| formula | symmetry | case | functional | remark | activation energy for diffusion along c (formation + migration), stoichiometric crystal at 300 °C [eV] |
|---|---|---|---|---|---|
| MoSi2 | I4/mmm | Mo on Si's site paired with one Si vacancy | GGA-PBEsol | the same calculation in r2SCAN missed its lab check on diffusion in compounds; a lower path may exist; uses lower magnetic states in which it wasn't relaxed; may not be converged with the cell's size | 8.45 |